First-principles data

Q: What does ωB97M-V//r2SCAN+rVV10 give for the ligand transfer F* + B(CH3)3 → CH3* + BF(CH3)2, which hands CH3 to a top Zr atom (originally bonded to 6 F) on β-ZrF4(-111) (1.80 nm² cell) (remark: r2SCAN+rVV10 missed its lab check on barriers; a lower path may exist)?
A: The activation barrier relative to the adsorbed state is 0.99 eV, the ΔETS (relative to the separated reactants) is 0.63 eV, the reverse activation barrier relative to the adsorbed products is 0.28 eV and the overall energy barrier, desorption included (largest energy rise from any state to any later state) is 1.20 eV.

Q: What does r2SCAN+rVV10 give for the reaction H2O(g) + Cl* → OH* + HCl(g) (exchange with a surface group; the molecule's H atom bonds to the surface group's Cl atom, and the rest of the molecule stays on the surface) at a surface Ga atom on otherwise bare GaN(10-10) (neighbouring N atom carrying H, lateral cell area 1.32 nm²) (remark: not checked against measurements; no saddle was found)?
A: The activation barrier relative to the adsorbed state is 2.76 eV.

Q: What does ωB97M-V//r2SCAN+rVV10 give for the reaction O-H* + Co(iPr-amd)2 → O-Co(iPr-amd)* + HiPr-amd (first ligand exchange; iPr-amd = N,N'-diisopropylacetamidinato) on hydroxylated α-Al2O3(0001), with 15.3 bridging OH per nm² (1.37 nm² cell) (remark: r2SCAN+rVV10 missed its lab check on barriers; crowded by its periodic images)?
A: The activation barrier relative to the adsorbed state is 0.48 eV, the energy of the transition state above the separated reactants is -0.99 eV and the Ea,rev (from adsorbed products) is 0.45 eV.

Q: What does rev-vdW-DF2//r2SCAN+rVV10 give for the reaction Sb(CH3)3(g) → Sb(CH3)2* + CH3* (dissociative adsorption; Sb(CH3)2 goes to the P atom and CH3 to the Ga atom) at two bonded surface atoms (bare Ga and bare P) on bare (110) face of GaP (simulation box cross-sectional area: 1.25 nm2) (remark: r2SCAN+rVV10 missed its lab check on barriers; a higher saddle may lie on the way)?
A: The energy barrier relative to the adsorbed reactants is 1.64 eV, the ΔETS (vs. separated reactants) is 0.56 eV and the activation barrier for the reverse reaction is 1.94 eV.

Task: estimate the r2SCAN+rVV10 result for the reaction SiH2Cl2 → SiH2Cl* + Cl* (dissociative adsorption) on bare Au(111) (1.16 nm² cell) (remark: this method missed its lab check on barriers; a lower path may exist).
Answer: activation barrier relative to the adsorbed state 1.11 eV, energy of the transition state above the separated reactants 0.60 eV, activation energy of the reverse reaction 0.76 eV and ΔE‡_overall, largest rise from any state to a subsequent one 1.11 eV

Task: estimate the HSE06-D3(BJ)//r2SCAN+rVV10 with a CCSD(T) cluster correction result for the etch step (*N)2(*NH)Si(OH) + HCl(g) → (*N)2(*NH)SiCl + H2O(g) (HCl replacing OH) on (0001) surface of β-Si3N4 terminated by NH2 (6.0 nm⁻²) and NH (6.0 nm⁻²) (simulation box with 1.50 nm² in-plane area) (remark: r2SCAN+rVV10 missed its lab check on barriers; a higher saddle may lie on the way; a proton is already shared or passed in the adsorbed state).
Answer: activation barrier relative to the adsorbed reactants 2.48 eV

Q: What does r2SCAN+rVV10 give for the etch step (*O)3SiF + HCl(g) → (*O)2SiClF + *OH (HCl breaking the Si-O back bond) on α-quartz SiO2(10-10) with 7.6 vicinal silanols per nm² (1.31 nm² cell) (remark: this method missed its lab check on barriers)?
A: The activation barrier relative to the adsorbed reactants is 2.03 eV, the ΔETS vs. isolated reactants is 1.50 eV and the reverse barrier height is 1.32 eV.

Task: estimate the rev-vdW-DF2//r2SCAN+rVV10 result for the reaction F* + H* → HF (ligand's removal by adsorbed hydrogen; following HF → F* + H*) on bare Pt(111) (1.07 nm² cell) (remark: not checked against measurements; its electronic state is in doubt).
Answer: forward reaction barrier, Ea,fwd 0.25 eV and Ea,rev (from adsorbed products) 0.78 eV

Task: estimate the RPBE//r2SCAN+rVV10 result for the reaction N-AlMeCl* + H → N-AlMe* + HCl (ligand's removal by a hydrogen atom; following N-H* + AlMe2Cl → N-AlMeCl* + CH4; the grafted Al is bonded to one N and one NH2 of the surface) on AlN(10-10), with one NH2 on each top Al and one H on each top N (0.93 nm² cell) (remark: not checked against measurements; a lower path may exist; no saddle was found).
Answer: energy barrier relative to the adsorbed reactants 1.05 eV

Q: What does rev-vdW-DF2//r2SCAN+rVV10 give for the reaction PH* → P* + H* (decomposition of an adsorbed fragment; the group's H moves to a surface Si atom that is two bonds from its site) bridging the two atoms of one dimer (Si and Si) on otherwise clean pseudomorphic Si0.5Ge0.5(001)-2×1 on Si (−2.0% in-plane strain) (slab model with a 2.36 nm² lateral cell) (remark: r2SCAN+rVV10 missed its lab check on barriers; one random arrangement of the alloy)?
A: The forward reaction barrier, Ea,fwd is 0.78 eV and the activation energy of the reverse reaction is 0.69 eV.

Q: What does RPBE//r2SCAN+rVV10 give for the etch step *AsH2 + *AsH → *As + AsH3(g) (AsH3 forming from AsH2 and a neighbouring AsH; once the site has reacted with 3 HBr) on clean InAs(110) surface (periodic surface cell, 1.57 nm² in area) (remark: not checked against measurements; a higher saddle may lie on the way; the initial surface may have a lower form)?
A: The ΔE‡ is 1.28 eV and the reverse activation barrier relative to the adsorbed products is 0.59 eV.

Task: estimate the rev-vdW-DF2//r2SCAN+rVV10 result for the reaction O-H* + SiH3(NiPr2) → O-SiH3* + HNiPr2 (first ligand exchange) on hydroxylated m-ZrO2(001) with 7.5 bridging OH per nm² (simulation box cross-sectional area: 1.07 nm2) (remark: r2SCAN+rVV10 missed its lab check on barriers; other bonds change too; the saddle may be that of another motion).
Answer: reaction barrier measured from an intermediate 0.31 eV, ΔETS (vs. separated reactants) -0.54 eV, activation barrier for the reverse reaction, starting from the adsorbed products 0.81 eV and overall activation energy (maximum energy increase from any state to any later state, including desorption) 0.66 eV

Task: estimate the r2SCAN+rVV10 result for the reaction Zn-O + NH3 → Zn-NH2 + H-O of one molecule with one Zn-O bond in amorphous-phase ZnSnO3 (at the bond giving the lowest saddle point located) (remark: barely checked against measurements; a learned potential made the glass; probably about 0.2 eV too low, to judge by coupled cluster on molecules; the search is unsure in glasses with a metal; a higher saddle may lie on the way).
Answer: E_act with respect to the molecule's most favorable state next to the bond 0.59 eV

Q: What does r2SCAN on r2SCAN+rVV10 geometries give for the reaction Ga-O + CH3OH → Ga-OCH3 + H-O of one molecule with one Ga-O bond in amorphous-phase InGaZnO4 (representative Ga–O bond of 1.86 Å, attacked Ga 5-coordinated by O, leaving O bonded to 2 Ga, 1 In and 1 Zn at 91°, 100° and 158° to the bond) (remark: barely checked against measurements; a learned potential made the glass; other bonds change too; probably about 0.2 eV too low, to judge by coupled cluster on molecules; the search is unsure in glasses with a metal; the attacked bond doesn't fully break)?
A: The E_act with respect to the molecule's most favorable state next to the bond is 0.77 eV.

Task: estimate the rev-vdW-DF2//r2SCAN+rVV10 result for the reaction Si4H10(g) → Si2H5* + Si2H5* (dissociative adsorption) at the two atoms of one dimer (bare Si and bare Si) on 2×1-reconstructed Si(001), otherwise H-terminated (slab model with a 2.36 nm² lateral cell) (remark: r2SCAN+rVV10 missed its lab check on barriers; a lower path may exist).
Answer: activation barrier relative to the adsorbed state 0.57 eV, energy of the transition state above the separated reactants -0.18 eV, activation energy of the reverse reaction 2.48 eV and ΔE‡_overall, largest rise from any state to a subsequent one 0.57 eV

Task: estimate the rev-vdW-DF2//r2SCAN+rVV10 result for the reaction SiHCl3(g) → SiHCl2* + Cl* (dissociative adsorption; SiHCl2 goes to the Ge atom and Cl to the Sn atom) at the two atoms of one dimer (bare Ge and bare Sn) on otherwise H-covered Ge(001)-2×1 (2.56 nm² cell) (remark: r2SCAN+rVV10 missed its lab check on barriers).
Answer: activation barrier relative to the adsorbed state 0.68 eV, energy of the transition state above the separated reactants 0.28 eV, activation energy of the reverse reaction 1.41 eV and ΔE‡_overall, largest rise from any state to a subsequent one 0.68 eV

Task: estimate the r2SCAN on r2SCAN+rVV10 geometries result for the reaction Mg-O + NH3 → Mg-NH2 + H-O of one molecule with one Mg-O bond in amorphous CaMgSi2O6 (at the bond with the lowest transition state found) (remark: barely checked against measurements; a learned potential made the glass; probably about 0.2 eV too low, to judge by coupled cluster on molecules; the search is unsure in glasses with a metal; not counting bonds whose product is barely a minimum).
Answer: E_act with respect to the molecule's most favorable state next to the bond 1.30 eV

Task: estimate the RPBE//r2SCAN+rVV10 result for the reaction O-H* + Ta(NtBu)(NEt2)3 → O-Ta(NtBu)(NEt2)2* + HNEt2 (first ligand exchange) on hydroxylated m-HfO2(001) with 7.6 bridging OH groups per nm² (slab model with a 1.06 nm² lateral cell) (remark: r2SCAN+rVV10 missed its lab check on barriers; a lower path may exist; crowded by its periodic images).
Answer: activation barrier relative to the adsorbed state 1.31 eV, energy of the transition state above the separated reactants 2.40 eV and Ea,rev (from adsorbed products) 0.86 eV

Q: What does RPBE//r2SCAN+rVV10 give for the reaction Sb (second layer) + Ge (top layer) → Sb (top layer) + Ge (second layer) (direct exchange between the top two layers; the two bonded atoms swap places directly, with no adatom or vacancy to help) on clean Ge(001)-(2×1) (slab model with a 2.56 nm² lateral cell) (remark: not checked against measurements; a bare dimer is flat rather than buckled in some state; the reference surface relaxed to a lower form)?
A: The highest minimum-to-saddle barrier is 1.01 eV and the barrier of the reverse reaction, largest rise from a local minimum to a saddle point is 1.52 eV.

Q: What does PBE0-D3(BJ) on r2SCAN+rVV10 geometries give for the reaction Hf-O + NH3 → Hf-NH2 + H-O of one molecule with one Hf-O bond in amorphous-phase HfAl2O5 (site: one bond selected for low TS energy, length: 3.89 Å, attacked Hf neighbours: 6 O, leaving O neighbours: 1 Al + 2 Hf, angles to the bond at O: 64°, 67°, 134°) (remark: barely checked against measurements; a learned potential made the glass; other bonds change too; probably about 0.2 eV too low, to judge by coupled cluster on molecules; the search is unsure in glasses with a metal; the attacked bond doesn't fully break; a higher saddle may lie on the way)?
A: The E_act with respect to the molecule's most favorable state next to the bond is 0.48 eV.

Q: What does RPBE//r2SCAN+rVV10 give for the etch step (*Ge)2(*GeH)GeBr + HF(g) → (*Ge)2GeBrF + *GeH2 (HF breaking the Ge-Ge dimer bond) on Ge(100)-(2×1), with one H on each dimer atom (1.28 nm² cell) (remark: r2SCAN+rVV10 missed its lab check on barriers)?
A: The activation barrier relative to the adsorbed reactants is 1.66 eV, the ΔETS vs. isolated reactants is 1.57 eV and the reverse barrier height is 1.41 eV.

Q: What does ωB97M-V//r2SCAN+rVV10 give for the reaction O-H* + O-Y(C5H5)2* → (O)2Y(C5H5)* + CpH (later ligand exchange; following O-H* + YCp3 → O-Y(C5H5)2* + CpH; the grafted Y is bonded to one O and one OH of the surface) on hydroxylated bixbyite Y2O3(111) with 3.1 bridging OH/nm² (slab model with a 1.94 nm² lateral cell) (remark: r2SCAN+rVV10 missed its lab check on barriers)?
A: The forward reaction barrier, Ea,fwd is 2.07 eV and the Ea,rev (from adsorbed products) is 0.29 eV.

Task: estimate the r2SCAN+rVV10 result for the reaction Sn-O + NH3 → Sn-NH2 + H-O of one molecule with one Sn-O bond in amorphous-phase SnO2 (one representative bond, d(Sn–O) = 2.07 Å, forming ∠Sn–O–Sn = 113° and 128°, attacked Sn bound to 5 O, leaving O to 3 Sn) (remark: barely checked against measurements; a learned potential made the glass; other bonds change too; probably about 0.2 eV too low, to judge by coupled cluster on molecules; the search is unsure in glasses with a metal; includes the molecule's move from another atom, where it may react more easily; the attacked bond doesn't fully break).
Answer: E_act with respect to the molecule's most favorable state next to the bond 1.30 eV

Task: estimate the rev-vdW-DF2 on r2SCAN+rVV10 geometries result for the reaction Ti-O + NH3 → Ti-NH2 + H-O of one molecule with one Ti-O bond in amorphous-phase TiSi2O6 (scission of one typical 1.79 Å bond, first shell of attacked Ti: 4 O, of departing O: 1 Si + 1 Ti, O-centered angle involving this bond 129°) (remark: barely checked against measurements; a learned potential made the glass; other bonds change too; probably about 0.2 eV too low, to judge by coupled cluster on molecules; the search is unsure in glasses with a metal; includes the molecule's move from another atom, where it may react more easily; the attacked bond doesn't fully break).
Answer: E_act with respect to the molecule's most favorable state next to the bond 2.15 eV

Q: What does r2SCAN+rVV10 give for the ligand transfer F* + HCl → Cl* + HF, which hands Cl to the added Zn atom (originally bonded to 5 F) on ZnF2(110) with one added ZnF2 unit (1.65 nm² cell) (remark: this method missed its lab check on barriers)?
A: The activation barrier relative to the adsorbed state is 0.03 eV, the ΔETS (relative to the separated reactants) is -0.65 eV and the reverse activation barrier relative to the adsorbed products is 0.26 eV.

Q: What does r2SCAN+rVV10 give for the reaction Si-H + CH3OH → Si-OCH3 + H2 of one molecule with one Si-H bond in a-SiC:H with 42 at.% H (modeled as Si40C44H60) (at the bond giving the lowest saddle point located) (remark: barely checked against measurements; the glass is a bond-switching model; probably about 0.2 eV too low, to judge by coupled cluster on molecules)?
A: The E_act with respect to the molecule's most favorable state next to the bond is 1.52 eV.

Q: What does r2SCAN on r2SCAN+rVV10 geometries give for the reaction In-O + H2S → In-SH + H-O of one molecule with one In-O bond in amorphous-phase In2O3 (reaction at one typical 2.1 Å bond, where the attacked In has 5 O ligands and the departing O binds 4 In at 99°, 106° and 126° to that bond) (remark: barely checked against measurements; a learned potential made the glass; other bonds change too; probably about 0.2 eV too low, to judge by coupled cluster on molecules; the search is unsure in glasses with a metal)?
A: The E_act with respect to the molecule's most favorable state next to the bond is 0.17 eV.

Q: What does RPBE//r2SCAN+rVV10 give for the reaction Cl* + H* → HCl(g) (recombinative desorption) at two bonded surface atoms (In-Cl and Sb-H) on otherwise bare InSb(110) (slab model with a 1.80 nm² lateral cell) (remark: r2SCAN+rVV10 missed its lab check on barriers)?
A: The forward reaction barrier, Ea,fwd is 0.98 eV and the Ea,rev (from adsorbed products) is 0.53 eV.

Q: What does rev-vdW-DF2//r2SCAN+rVV10 give for the ligand transfer F* + BCl3 → Cl* + BFCl2, which hands Cl to a top Ba atom (originally bonded to 7 F) on BaF2 (111) (periodic surface cell, 1.48 nm² in area) (remark: r2SCAN+rVV10 missed its lab check on barriers; a lower path may exist; the saddle may be that of another motion)?
A: The activation barrier relative to the adsorbed state is 0.40 eV, the ΔETS (relative to the separated reactants) is -1.00 eV and the Ea,rev (from an intermediate) is 0.10 eV.

Task: estimate the PBE0-D3(BJ) on r2SCAN+rVV10 geometries result for the reaction La-O + NH3 → La-NH2 + H-O of one molecule with one La-O bond in amorphous-phase La2Hf2O7 (one representative site: d(La–O) = 2.55 Å, attacked La neighbors 8 O, leaving O neighbors 1 Hf + 3 La, ∠La–O–X = 101°, 111°, 115° from this bond) (remark: barely checked against measurements; a learned potential made the glass; other bonds change too; probably about 0.2 eV too low, to judge by coupled cluster on molecules; the search is unsure in glasses with a metal; the attacked bond doesn't fully break; a higher saddle may lie on the way).
Answer: E_act with respect to the molecule's most favorable state next to the bond 0.13 eV

Task: estimate the r2SCAN+rVV10 result for the reaction C2H5* + H* → C2H6(g) (recombinative desorption) at two neighbouring top atoms (N-C2H5 and N-H) on (000-1) surface of InN, hydrogen-terminated away from the reaction site (3/4 ML H, 1.30 nm² supercell) (remark: this method missed its lab check on barriers; a spin crossing wasn't calculated; its electronic state is in doubt).
Answer: forward reaction barrier, Ea,fwd 3.76 eV and Ea,rev (from adsorbed products) 0.25 eV

Q: What does r2SCAN on r2SCAN+rVV10 geometries give for the reaction Al-O + H2 → Al-H + H-O of one molecule with one Al-O bond in amorphous-phase Al2SiO5 (at the bond giving the lowest saddle point located) (remark: barely checked against measurements; a learned potential made the glass; probably about 0.2 eV too low, to judge by coupled cluster on molecules; the search is unsure in glasses with a metal)?
A: The E_act with respect to the molecule's most favorable state next to the bond is 0.83 eV.